Within r²SCAN+rVV10 shifted to the HSE06 gap, KCu2TeCl8 (space group P-1) is found to have a long-wavelength limit of the optical refractive index n∞ of 2.32, a high-frequency dielectric constant of 5.40, a refractive index n (λ = 589 nm) of 2.03, a static electronic birefringence of 0.572, a Δn at 589 nm of 0.281 and an absorption threshold for vertical transitions at α = 1 μm⁻¹ of 0.90 eV. Within r²SCAN shifted to the HSE06 gap, Na4WO5 (space group P-1) is found to have a long-wavelength limit of the optical refractive index n∞ of 1.86, a high-frequency dielectric constant of 3.47, a refractive index n (λ = 589 nm) of 1.91, a static electronic birefringence of 0.091, a Δn at 589 nm of 0.106 and an Abbe's number of 27. BiS2 (space group P21) was studied in r²SCAN+rVV10 shifted to the HSE06 gap, where its long-wavelength limit of the optical refractive index n∞ equals 3.43, its high-frequency dielectric constant equals 11.8, its refractive index n (λ = 589 nm) equals 4.21, its static electronic birefringence equals 0.092, its Δn at 589 nm equals 0.455 and its absorption threshold for vertical transitions at α = 1 μm⁻¹ equals 1.60 eV. Within r²SCAN+rVV10 shifted to the HSE06 gap, Eu2IBr3 (space group P63mc) is found to have a long-wavelength limit of the optical refractive index n∞ of 1.83, a high-frequency dielectric constant of 3.34, a refractive index n (λ = 589 nm) of 1.88, a static electronic birefringence of 0.079, a Δn at 589 nm of 0.104 and an Abbe's number of 18.